V6HfP4 (P-6m2, No. 187) by HSE12s => density of states N(E) averaged over approximately E_F ± 0.4 eV 0.557 states/eV per atom